Computed values

1. YFeZn5 in P4/mmm: MACE-MPA-0 (machine-learned potential) (remark: not the ground state) bulk modulus K 67 GPa
2. Ti3Ga4 in Immm, No. 71: SevenNet-l3i5 (machine-learned potential) bulk modulus K 126 GPa
3. Ti3VWN5 in R3m: MACE-MPA-0 (machine-learned potential) bulk modulus K 257 GPa
4. OsPt6Ni in P4/mmm: PET-OMat-S (machine-learned potential) bulk modulus K 246 GPa
5. B2 PdCu: r²SCAN bulk modulus K 173 GPa
6. Hf5C4O in R-3m, No. 166, at the lattice parameters of Ti5C4O: MACE-MPA-0 (machine-learned potential) bulk modulus K 538 GPa
7. ordered LaP0.8Sb0.2 in R-3m, No. 166: SevenNet-l3i5 (machine-learned potential) bulk modulus K 71 GPa
8. FrCsMnF5 in Pmmm, No. 47, at the lattice parameters of FrRbMnF5: GGA-PBEsol bulk modulus K 30 GPa